orthorhombic antiperovskite Ba<sub>3</sub>GeO(010) with a vacancy-ordered double perovskite Cs<sub>2</sub>ZrCl<sub>6</sub>(100) overlayer
functional: r²SCAN+rVV10
work of interfacial separation: 0.620 J m-2
closest atomic contact across the interface: 2.80 Å
interface dipole: 0.244 eV

P42/mnm MoO2(100) on R-3m MoB2(01-12), fit 2
functional: r²SCAN+rVV10
work of interfacial separation: 1.96 J m-2
closest atomic contact across the interface: 1.43 Å
contact potential difference: 1.99 eV

tetragonal InGaSb<sub>2</sub>(100) [zincblende (110)] with a cubic GaN(110) overlayer
functional: r²SCAN+rVV10
work of interfacial separation: 1.04 J m-2
closest atomic contact across the interface: 2.25 Å
interface dipole: 0.135 eV

cubic PtP<sub>2</sub>(100) with a cubic ScSb(100) overlayer
functional: r²SCAN+rVV10
remark: this method failed a lab check: work of separation
work of interfacial separation: 1.87 J m-2

bcc W(111) with a C15 LuIr<sub>2</sub>(111) overlayer, fit 3
functional: r²SCAN+rVV10
work of interfacial separation: 4.86 J m-2
closest atomic contact across the interface: 2.41 Å
contact potential difference: 1.24 eV

orthorhombic LaOS(111) with a C15 ScNi<sub>2</sub>(111) overlayer
functional: r²SCAN+rVV10
remark: this method failed a lab check: work of separation
work of interfacial separation: 2.57 J m-2

α-BiNbO<sub>4</sub>(010) with a tetragonal BaCu<sub>2</sub>O<sub>2</sub>(100) overlayer
functional: r²SCAN+rVV10
work of interfacial separation: 0.949 J m-2
closest atomic contact across the interface: 1.83 Å
interface dipole: -0.179 eV

fcc Cu(110) with an orthorhombic NiGe(101) overlayer, fit 2
functional: r²SCAN+rVV10
work of interfacial separation: 3.13 J m-2
closest atomic contact across the interface: 2.36 Å
contact potential difference: 0.417 eV

cubic BaS(100) with a tetragonal Cs<sub>2</sub>HgO<sub>2</sub>(001) overlayer
functional: r²SCAN+rVV10
work of interfacial separation: 0.624 J m-2
closest atomic contact across the interface: 2.82 Å
interface dipole: -2.58 eV

P-6m2 WN(10-10) on Fm-3m TaN(100), fit 2
functional: r²SCAN+rVV10
work of interfacial separation: 2.84 J m-2
closest atomic contact across the interface: 1.98 Å
contact potential difference: 1.98 eV

tetragonal SrHBr(001) with a spinel ZnRh<sub>2</sub>O<sub>4</sub>(100) overlayer
functional: r²SCAN+rVV10
work of interfacial separation: 1.09 J m-2
closest atomic contact across the interface: 2.44 Å
interface dipole: 0.207 eV

Im-3m Ta(110) on P63/mmc Pt2B(10-10)
functional: r²SCAN+rVV10
work of interfacial separation: 4.87 J m-2
closest atomic contact across the interface: 2.30 Å
contact potential difference: -0.500 eV

monoclinic LaVO<sub>4</sub>(010) with a WC-type MoP(10-10) overlayer
functional: r²SCAN+rVV10
remark: this method failed a lab check: work of separation
work of interfacial separation: 0.617 J m-2

Fm-3m Pt(111) on P-3m1 PtTe2(0001)
functional: r²SCAN+rVV10
work of interfacial separation: 1.89 J m-2
closest atomic contact across the interface: 2.53 Å
contact potential difference: 1.30 eV

P4mm BaTiO3(100) on I-42m Cu2ZnSiTe4(110)
functional: r²SCAN+rVV10
work of interfacial separation: 0.494 J m-2
closest atomic contact across the interface: 1.91 Å
interface dipole: -0.694 eV

Fm-3m HfO2(110) on P-4m2 AlInAs2(100) [zincblende (110)]
functional: r²SCAN+rVV10
work of interfacial separation: 1.31 J m-2
closest atomic contact across the interface: 1.71 Å
interface dipole: -2.57 eV